DFT results

* brookite (titania), under uniaxial strain of -1% in the [010] direction: GFN1-xTB (tight binding) E(ε) − E(0) 0.553 meV per atom, uniaxial stress (tension positive) -1.836 GPa